According to r2SCAN+rVV10, the reaction Sn-O + H2O → Sn-OH + H-O of one molecule with one Sn-O bond in amorphous SnO2 network (state: pre-reaction complex, site: one bond selected for low TS energy, length: 1.93 Å, attacked Sn neighbours: 5 O, leaving O neighbours: 2 Sn, bond angle at leaving O: 128°) (remark: a learned potential made the glass) has a Bader effective charge of the Sn being attacked of 2.59 e, a Bader charge on the leaving O atom of -1.28 e, a Bader charge of the oxygen from the molecule of -1.34 e and a partial charge (Bader) on the transferred H of 0.65 e.
According to r2SCAN+rVV10, the reaction Sn-O + H2 → Sn-H + H-O of one molecule with one Sn-O bond in amorphous ZnSnO3 network (before adsorption, representative 2 Å Sn–O bond, attacked Sn with 5 O neighbours, leaving O with 2 Sn + 1 Zn neighbours at 126°, 132° to the bond) (remark: a learned potential made the glass) has a Bader effective charge of the Sn being attacked of 2.49 e and a Bader charge on the leaving O atom of -1.28 e.